* BiSbSe3, sheet, +2% uniaxial strain along a shortest lattice vector, other dimensions held: DFT (PBEsol) ionization energy 5.66 eV
* SnGeO4, sheet, +1.6% uniaxial strain along a shortest lattice vector: DFT (PBE) ionization energy 8.28 eV
* CuTe2Cl, sheet, +3.6% biaxial strain in its plane: WC ionization energy 5.23 eV
* Cr$_2$F$_3$Cl$_3$, nanosheet, +2.4% in-plane uniaxial strain perpendicular to the shortest lattice vector: HSE03 (remark: doubtful) ionization energy 8.03 eV
* Bi$_2$Sb$_4$Se$_6$Te$_3$, nanosheet, biaxial strain ε$_∥$ = +1.2%: HSE06@PBE ionization energy 5.90 eV
* Ge$_2$SbScSe$_5$, nanosheet, biaxial strain ε$_∥$ = +1%: WC (remark: doubtful) ionization energy 5.15 eV
* ordered Mg$_{0.5}$Hg$_{0.5}$Br$_2$, nanosheet: r2SCAN meta-GGA ionization energy 7.29 eV
* Sb$_2$Te$_3$, nanosheet, uniaxial strain of +0.8% parallel to the shortest primitive vector: HSE06@PBE ionization energy 5.22 eV
* CrOBr, nanosheet: DFT (PBE) ionization energy 5.21 eV
* GaSe, nanosheet: DFT (PBEsol) ionization energy 5.88 eV
* TiSn$_2$Se$_6$, nanosheet, uniaxial strain of +3% parallel to the shortest primitive vector: HSE06 hybrid DFT ionization energy 6.34 eV
* ordered AlTe$_{0.5}$Se$_{0.5}$, nanosheet, biaxial strain ε$_∥$ = +1%: DFT-LDA ionization energy 5.68 eV